Simulation summary

When an inhibitor layer of butanethiol (bound by BuSH + OH* → C4H9S* + H2O) on GaN(0001), with OH on three in four of the top Ga atoms and H2O on the rest (1.05 nm² cell) is calculated with ωB97M-V//r2SCAN+rVV10 (remark: r2SCAN+rVV10 missed its lab check on layers' densities and losses; the slab has a lower form; this layer may not form), the reaction energy per added molecule (from 0 to 1 per nm²) is -0.27 eV.
When an inhibitor layer of dichlorodimethylsilane (bound by SiMe2Cl2 + H* → SiC2H6Cl* + HCl) on amorphous HfO2 with 6.7 OH per nm² (1.19 nm² cell) is calculated with ωB97M-V//r2SCAN+rVV10 (remark: r2SCAN+rVV10 missed its lab check on layers' densities and losses; one patch of a glass that a learned potential made), the reaction energy per added molecule (from 0 to 0.8 per nm²) is -0.70 eV.
When an inhibitor layer of butanethiol (bound by BuSH → C4H9S* + ½ H2) on H/Ru(0001) (θ = 1 ML, fcc hollows) (1.57 nm² supercell) is calculated with optB88-vdW//r2SCAN+rVV10 (remark: r2SCAN+rVV10 missed its lab check on layers' densities and losses; this layer may not form), the reaction energy per added molecule (from 0 to 0.6 per nm²) is -0.48 eV.